Relaxed structures from a DFT study of Be on Al's site at the As core of the 30° Shockley partial in AlAs (F-43m)

They can include metastable forms and reference structures, such as a clean host or a free molecule. Learned potentials proposed many of the starting structures, and made any amorphous part.

The defect in the dipole's cell (Al287As288Be, charge -2, net moment 1 μB), relaxed in r2SCAN:
576
Lattice="21.4726 -19.6914 0.9582 20.3661 19.6914 -0.876 0 0 16.0645" pbc="T T T"
As 12.508 9.411 -0.38
Al 14.844 10.225 -0.256
Al 28.771 10.246 -0.31
As 17.213 6.14 -0.21
As 24.186 6.134 -0.177
Al 19.537 6.952 -0.175
Al 26.498 6.952 -0.231
As 19.515 9.411 -0.187
As 26.466 9.406 -0.233
Al 21.836 10.231 -0.181
As 14.875 12.691 -0.229
Al 17.209 13.509 -0.153
Al 24.159 13.518 -0.173
Al 24.255 3.678 -0.122
As 21.842 12.689 -0.143
As 17.274 15.969 -0.062
As 24.189 15.972 -0.095
Al 15.208 0.408 0.017
Al 19.609 16.806 -0.038
As 12.962 -0.464 0.081
Al 26.905 -2.862 0.221
Al 13.001 -2.92 0.268
As 29.34 -6.951 0.381
As 31.691 -3.597 0.369
Al 10.742 -6.29 0.46
Al 31.67 -6.083 0.472
As 10.766 -3.883 0.459
As 8.402 -7.01 0.599
Al 6.121 -2.833 0.71
As 6.222 -0.372 0.748
Al 34.048 -2.819 0.827
Al 3.973 0.425 0.954
As 41.264 -0.422 1.07
Al 38.973 0.411 1.132
As 34.212 -0.375 1.227
As 4.245 2.882 1.214
Al 6.627 3.65 1.243
As 6.656 6.128 1.374
Al 34.545 3.749 1.478
As 34.586 6.198 1.515
Al 8.996 6.926 1.544
As 11.428 2.816 1.644
As 32.236 3.022 1.635
Al 11.343 10.262 1.605
As 9.582 -0.608 1.743
As 13.702 6.135 1.702
Al 29.954 7.013 1.659
As 29.939 9.455 1.679
Al 13.745 3.67 1.774
Al 27.722 3.685 1.827
As 20.707 6.136 1.84
As 27.662 6.145 1.771
Al 16.031 6.951 1.785
Al 23.024 6.953 1.831
As 16.021 9.414 1.764
As 22.995 9.409 1.823
Al 18.349 10.23 1.819
Al 25.311 10.23 1.783
As 25.304 12.682 1.818
As 30.079 -0.428 1.918
As 18.457 2.863 1.884
As 25.418 2.86 1.892
Al 20.772 3.678 1.898
As 18.367 12.69 1.857
Al 20.692 13.514 1.874
Al 23.069 16.811 1.936
As 23.254 -0.421 2.036
Al 11.77 0.394 2.018
Al 18.607 0.408 2.038
Al 25.559 0.403 2.002
As 20.744 15.972 1.962
As 16.313 -0.416 2.071
As 18.757 -16.816 2.21
Al 21.076 -15.989 2.172
As 21.144 -13.526 2.249
Al 21.138 -6.149 2.249
As 21.078 -3.691 2.178
Al 16.434 -2.872 2.198
Al 23.394 -2.876 2.181
Al 16.528 -12.689 2.309
Al 23.471 -12.711 2.256
As 16.531 -10.234 2.333
As 23.491 -10.247 2.283
Al 18.845 -9.421 2.286
Al 25.821 -9.435 2.327
As 18.822 -6.964 2.267
As 25.811 -6.971 2.296
Al 14.182 -6.165 2.341
As 14.143 -3.712 2.289
As 28.096 -3.689 2.27
Al 30.42 -2.831 2.306
Al 32.213 0.669 2.303
Al 28.139 -6.149 2.365
Al 9.568 -2.997 2.395
As 30.494 -10.28 2.464
Al 11.897 -9.453 2.459
As 11.886 -7.013 2.482
As 32.839 -6.946 2.511
Al 7.245 -6.179 2.616
Al 35.183 -6.159 2.727
As 7.251 -3.734 2.67
Al 7.479 0.394 2.721
As 35.24 -3.697 2.816
Al 37.596 -2.886 2.913
As 2.842 -0.419 2.96
Al 0.558 0.417 3.027
As 37.816 -0.431 3.12
Al 35.517 0.373 3.219
As 7.818 2.813 3.271
As 35.664 2.856 3.446
Al 33.432 7.003 3.543
Al 10.184 3.58 3.596
As 10.178 6.074 3.581
As 12.512 9.417 3.636
Al 31.143 3.828 3.676
As 31.102 6.26 3.665
Al 12.504 6.936 3.688
Al 28.779 10.261 3.701
As 14.946 2.86 3.82
As 28.886 2.862 3.825
As 17.212 6.136 3.807
As 24.191 6.138 3.837
Al 19.536 6.951 3.842
Al 26.502 6.965 3.782
As 19.517 9.411 3.829
As 26.472 9.42 3.782
Al 14.846 10.234 3.761
Al 21.839 10.233 3.835
As 14.87 12.701 3.79
Al 24.17 13.52 3.843
As 21.945 2.859 3.917
Al 17.27 3.676 3.874
Al 24.252 3.68 3.892
As 21.85 12.692 3.871
Al 17.205 13.513 3.867
As 24.219 15.978 3.917
As 19.786 -0.417 4.049
As 26.687 -0.42 4.044
Al 15.102 0.407 4.048
Al 22.085 0.403 4.032
Al 28.991 0.384 3.963
As 17.263 15.973 3.963
Al 19.599 16.806 3.983
As 12.797 -0.431 4.119
As 22.224 -16.811 4.173
Al 17.601 -15.995 4.233
Al 24.563 -15.989 4.179
As 17.602 -3.693 4.209
As 24.573 -3.697 4.212
Al 19.906 -2.872 4.176
Al 26.895 -2.869 4.245
As 17.669 -13.529 4.302
As 24.629 -13.525 4.267
Al 19.986 -12.708 4.265
Al 26.969 -12.724 4.328
As 26.997 -10.25 4.346
As 20.001 -10.244 4.292
Al 22.323 -9.429 4.288
As 15.35 -6.971 4.341
As 22.306 -6.968 4.266
Al 24.631 -6.155 4.29
Al 17.657 -6.148 4.276
Al 12.956 -2.885 4.28
As 13.067 -10.247 4.445
Al 15.373 -9.423 4.352
Al 29.332 -9.43 4.449
As 29.345 -6.949 4.397
As 31.706 -3.588 4.381
Al 10.702 -6.155 4.475
Al 31.675 -6.08 4.486
As 10.661 -3.692 4.473
As 8.397 -6.983 4.611
Al 6.177 -2.876 4.73
Al 34.085 -2.85 4.83
As 6.39 -0.415 4.816
Al 4.076 0.409 4.94
Al 32.282 0.668 4.892
As 41.222 -0.421 5.098
Al 38.927 0.411 5.168
As 4.264 2.871 5.218
As 34.42 -0.442 5.263
Al 6.627 3.656 5.279
As 6.664 6.131 5.38
Al 34.568 3.756 5.478
As 34.594 6.204 5.531
Al 9.006 6.924 5.559
Al 11.345 10.264 5.621
As 11.411 2.807 5.681
As 32.279 3 5.655
As 13.698 6.128 5.722
Al 29.948 7.028 5.689
As 29.934 9.469 5.7
Al 13.737 3.659 5.8
Al 27.712 3.691 5.817
As 27.658 6.151 5.784
Al 16.028 6.948 5.801
Al 23.025 6.952 5.846
As 16.021 9.412 5.778
As 22.995 9.408 5.839
Al 18.35 10.228 5.834
Al 25.31 10.228 5.802
As 25.302 12.679 5.839
As 18.459 2.863 5.901
As 25.41 2.861 5.905
Al 20.773 3.677 5.915
As 20.708 6.135 5.856
As 18.371 12.689 5.869
Al 20.697 13.515 5.888
Al 23.08 16.813 5.946
As 30.275 -0.363 5.961
Al 18.607 0.408 6.035
Al 25.525 0.404 6.032
As 20.754 15.973 5.97
As 16.312 -0.416 6.053
As 23.228 -0.424 6.063
Al 11.637 0.381 6.141
As 18.746 -16.816 6.227
Al 21.07 -15.989 6.19
As 21.073 -3.692 6.199
Al 16.422 -2.871 6.204
Al 23.388 -2.877 6.2
As 21.142 -13.526 6.265
Al 16.534 -12.685 6.325
Al 23.468 -12.705 6.274
As 23.493 -10.241 6.299
Al 18.845 -9.419 6.305
Al 25.825 -9.43 6.343
As 18.819 -6.961 6.288
As 25.82 -6.964 6.311
Al 14.176 -6.156 6.348
Al 21.135 -6.149 6.268
As 14.127 -3.703 6.284
As 28.122 -3.668 6.282
Al 30.45 -2.794 6.318
As 16.532 -10.23 6.354
Al 28.151 -6.135 6.38
As 30.497 -10.282 6.479
Al 11.892 -9.439 6.454
As 11.876 -6.996 6.453
As 32.837 -6.945 6.528
Al 7.244 -6.185 6.646
Al 9.552 -2.958 6.575
As 7.245 -3.747 6.727
Al 35.18 -6.157 6.754
As 35.229 -3.695 6.858
Al 37.584 -2.878 6.941
As 2.877 -0.413 6.935
Al 7.424 0.41 6.946
As 9.591 -0.583 6.957
Al 0.584 0.416 7.013
As 37.772 -0.419 7.177
Al 35.472 0.434 7.305
As 7.785 2.847 7.312
As 35.665 2.893 7.474
Al 10.168 3.583 7.628
As 10.174 6.077 7.603
Al 33.426 7.009 7.555
Al 31.12 3.765 7.666
As 31.11 6.215 7.668
Al 12.502 6.937 7.705
As 12.512 9.418 7.653
Al 28.77 10.259 7.722
As 14.956 2.857 7.838
As 28.852 2.886 7.83
As 17.214 6.141 7.824
Al 26.498 6.956 7.801
As 19.516 9.412 7.846
As 26.467 9.411 7.8
Al 14.848 10.229 7.777
As 14.879 12.694 7.804
Al 29.026 0.436 7.913
As 21.943 2.857 7.936
Al 17.271 3.682 7.89
Al 24.253 3.678 7.911
As 24.186 6.135 7.856
Al 19.537 6.953 7.858
Al 21.837 10.232 7.852
As 21.844 12.69 7.89
Al 17.213 13.512 7.881
Al 24.161 13.517 7.862
As 24.195 15.972 7.94
As 26.725 -0.411 8.03
As 17.281 15.971 7.971
Al 19.618 16.808 7.997
As 12.923 -0.436 8.123
As 19.755 -0.415 8.073
Al 15.18 0.404 8.066
Al 22.061 0.4 8.056
As 22.231 -16.812 8.182
Al 24.57 -15.993 8.191
As 17.582 -3.686 8.226
As 24.582 -3.693 8.224
Al 19.891 -2.871 8.193
Al 17.611 -15.989 8.256
As 17.673 -13.525 8.32
As 24.633 -13.528 8.277
Al 19.99 -12.706 8.283
Al 26.973 -12.729 8.344
As 20.006 -10.244 8.307
Al 22.327 -9.427 8.305
As 22.311 -6.966 8.281
Al 24.636 -6.153 8.304
Al 17.645 -6.144 8.293
Al 12.973 -2.892 8.302
Al 26.906 -2.862 8.253
As 26.998 -10.255 8.361
Al 15.362 -9.417 8.368
As 15.334 -6.961 8.358
As 29.342 -6.953 8.413
As 31.692 -3.597 8.401
As 13.049 -10.229 8.459
Al 29.332 -9.434 8.464
Al 10.736 -6.248 8.502
Al 31.67 -6.084 8.504
As 10.733 -3.84 8.51
As 8.401 -6.994 8.634
Al 6.139 -2.865 8.765
Al 34.048 -2.819 8.859
As 6.224 -0.404 8.933
Al 3.967 0.423 8.999
As 41.285 -0.421 9.108
Al 38.988 0.409 9.167
As 4.242 2.881 9.244
As 34.212 -0.375 9.258
Al 6.609 3.665 9.322
As 6.656 6.137 9.409
Al 34.546 3.75 9.509
As 34.586 6.199 9.544
Al 9.002 6.924 9.582
Al 11.344 10.263 9.639
As 11.423 2.808 9.696
As 32.236 3.023 9.666
As 13.701 6.133 9.737
Al 29.954 7.017 9.689
As 29.937 9.46 9.709
Al 13.739 3.666 9.811
As 27.662 6.147 9.802
Al 16.029 6.95 9.818
As 16.021 9.414 9.797
Al 25.309 10.229 9.818
As 30.079 -0.429 9.95
As 18.452 2.862 9.919
As 25.418 2.86 9.924
Al 20.768 3.677 9.932
Al 27.722 3.686 9.859
As 20.705 6.134 9.873
Al 23.022 6.952 9.864
As 22.994 9.408 9.856
Al 18.35 10.231 9.852
As 18.369 12.691 9.89
As 25.302 12.681 9.854
Al 20.695 13.516 9.909
Al 25.558 0.403 10.033
As 20.753 15.975 9.996
Al 23.08 16.816 9.978
As 9.522 -0.592 10.057
As 16.29 -0.412 10.121
As 23.253 -0.421 10.066
Al 11.702 0.373 10.095
Al 18.59 0.407 10.077
As 18.762 -16.817 10.242
Al 21.082 -15.992 10.207
As 21.077 -3.691 10.207
Al 16.417 -2.868 10.235
Al 23.393 -2.876 10.211
As 21.147 -13.528 10.281
Al 16.529 -12.688 10.339
Al 23.474 -12.713 10.292
As 23.493 -10.249 10.315
Al 18.845 -9.42 10.316
As 18.821 -6.963 10.296
As 25.812 -6.975 10.328
Al 21.137 -6.149 10.28
As 14.121 -3.695 10.325
As 28.097 -3.69 10.301
Al 30.42 -2.831 10.337
Al 32.213 0.67 10.333
As 16.531 -10.233 10.362
Al 25.823 -9.439 10.36
Al 28.14 -6.15 10.397
Al 14.17 -6.149 10.377
As 30.496 -10.282 10.497
Al 11.892 -9.436 10.494
As 11.873 -6.992 10.524
As 32.84 -6.946 10.544
Al 9.552 -2.955 10.492
Al 7.241 -6.178 10.66
As 7.247 -3.741 10.738
Al 35.184 -6.159 10.76
As 35.242 -3.697 10.848
Al 37.598 -2.886 10.944
As 2.874 -0.415 11.025
Al 7.498 0.379 10.964
As 37.819 -0.431 11.149
Al 0.581 0.414 11.072
Al 35.519 0.373 11.248
As 7.794 2.83 11.332
As 35.665 2.856 11.476
Al 10.164 3.573 11.638
As 10.175 6.07 11.621
Al 33.432 7.001 11.571
Al 31.142 3.828 11.707
As 31.101 6.26 11.694
Al 12.5 6.932 11.722
As 12.511 9.414 11.67
Al 28.78 10.255 11.734
As 17.208 6.133 11.841
Al 26.501 6.963 11.814
As 26.471 9.417 11.815
Al 14.844 10.232 11.793
As 14.869 12.699 11.822
As 14.936 2.853 11.858
As 21.945 2.858 11.948
As 28.887 2.861 11.856
Al 17.261 3.672 11.909
Al 24.252 3.679 11.924
As 24.19 6.137 11.87
Al 19.533 6.95 11.875
As 19.516 9.41 11.861
Al 21.838 10.233 11.868
As 21.852 12.693 11.906
Al 17.205 13.512 11.9
Al 24.172 13.527 11.878
Al 28.991 0.383 11.994
As 17.263 15.972 11.995
As 24.228 15.986 11.96
Al 19.599 16.806 12.015
As 19.789 -0.418 12.077
As 26.688 -0.421 12.075
Al 15.071 0.399 12.109
Al 22.086 0.402 12.061
As 22.229 -16.812 12.207
Al 24.569 -15.995 12.225
As 17.601 -3.695 12.236
As 24.574 -3.698 12.242
Al 19.905 -2.874 12.206
As 12.754 -0.423 12.217
Al 17.603 -15.996 12.264
As 17.67 -13.53 12.332
As 24.632 -13.528 12.301
Al 19.987 -12.709 12.296
As 20.002 -10.246 12.321
Al 22.324 -9.43 12.319
As 22.306 -6.969 12.296
Al 24.631 -6.157 12.321
Al 17.657 -6.15 12.305
Al 12.94 -2.873 12.329
Al 26.895 -2.869 12.276
Al 26.973 -12.728 12.374
As 26.998 -10.253 12.382
Al 15.373 -9.423 12.381
As 15.35 -6.971 12.366
As 29.344 -6.95 12.429
As 31.705 -3.589 12.413
As 13.067 -10.25 12.47
Al 29.332 -9.431 12.483
Al 10.696 -6.146 12.534
Al 31.674 -6.08 12.518
As 8.397 -6.993 12.647
As 10.647 -3.682 12.562
Al 6.183 -2.832 12.79
Al 34.085 -2.85 12.861
Al 32.281 0.669 12.922
As 6.453 -0.395 13.049
Al 4.133 0.398 13.025
As 41.219 -0.421 13.129
Al 38.926 0.412 13.198
As 34.419 -0.442 13.292
As 4.268 2.868 13.259
Al 6.636 3.637 13.368
As 6.663 6.121 13.427
Al 34.568 3.754 13.508
As 34.594 6.201 13.56
Al 8.998 6.924 13.597
As 11.376 2.778 13.73
As 32.278 3 13.686
Al 29.949 7.021 13.72
As 29.936 9.461 13.731
Al 11.343 10.263 13.654
Al 13.712 3.638 13.832
Al 27.712 3.689 13.848
As 13.687 6.112 13.755
As 27.657 6.148 13.815
Al 16.019 6.939 13.834
As 16.016 9.404 13.81
Al 25.307 10.223 13.834
As 18.46 2.861 13.931
As 25.411 2.86 13.936
Al 20.774 3.677 13.947
As 20.707 6.134 13.888
Al 23.024 6.95 13.878
As 22.992 9.405 13.872
Al 18.345 10.224 13.866
As 18.367 12.685 13.902
As 25.297 12.672 13.873
Al 20.693 13.513 13.92
As 30.274 -0.363 13.992
As 20.748 15.971 14.003
Al 23.071 16.818 13.979
As 16.331 -0.423 14.081
As 23.231 -0.425 14.092
Al 18.62 0.407 14.065
Al 25.527 0.403 14.063
Al 21.07 -15.99 14.223
As 21.075 -3.694 14.228
Al 16.432 -2.878 14.236
Al 23.39 -2.878 14.23
As 18.746 -16.816 14.259
As 21.141 -13.526 14.297
Al 23.47 -12.707 14.308
As 23.493 -10.242 14.331
Al 18.846 -9.421 14.335
As 18.821 -6.964 14.316
As 25.82 -6.963 14.343
Al 21.136 -6.151 14.298
As 14.14 -3.715 14.31
As 28.121 -3.668 14.314
Al 30.45 -2.794 14.349
Al 11.563 0.354 14.277
Al 16.534 -12.687 14.354
As 16.533 -10.232 14.382
Al 25.824 -9.43 14.376
Al 14.184 -6.167 14.379
Al 28.15 -6.134 14.412
As 30.495 -10.282 14.513
Al 11.896 -9.457 14.484
As 11.888 -7.019 14.482
As 32.836 -6.946 14.561
Al 7.24 -6.202 14.679
Al 9.52 -2.955 14.668
Al 35.179 -6.158 14.785
As 7.23 -3.773 14.769
As 35.227 -3.695 14.889
Al 37.581 -2.878 14.971
As 2.854 -0.412 14.974
Al 0.572 0.419 15.046
Be 7.384 0.42 15.041
As 37.766 -0.419 15.205
As 9.404 -0.549 15.26
Al 35.467 0.435 15.335
As 7.767 2.71 15.353
As 35.663 2.894 15.506
As 10.164 6.067 15.636
Al 33.429 7 15.587
Al 10.097 3.569 15.651
Al 31.12 3.761 15.699
As 31.111 6.211 15.701
Al 12.491 6.928 15.736
Al 29.026 0.435 15.945
As 14.957 2.856 15.866
As 28.852 2.885 15.862
Al 17.273 3.681 15.919
As 21.945 2.857 15.967
As 19.767 -0.417 16.102
As 26.724 -0.412 16.063
Al 22.07 0.4 16.087
As 22.227 -16.81 16.216
Al 24.57 -15.997 16.225
Al 19.9 -2.873 16.224
Al 17.608 -15.988 16.287
As 24.631 -13.529 16.311
Al 19.988 -12.706 16.314
As 20.005 -10.243 16.339
Al 22.326 -9.427 16.336
As 22.311 -6.966 16.313
Al 24.635 -6.152 16.336
Al 17.652 -6.149 16.324
As 17.594 -3.693 16.256
As 24.582 -3.692 16.256
As 17.671 -13.524 16.351
Al 26.973 -12.726 16.379
As 26.996 -10.253 16.395
Al 15.366 -9.425 16.399
As 15.343 -6.971 16.387
As 13.054 -10.242 16.489
Al 29.329 -9.431 16.496
